Simulation summary

Zr6GeBi2 in P-62c by DFT (PBEsol) → E − E(P-62m order, 50% unlike pairs) 117.6 meV per atom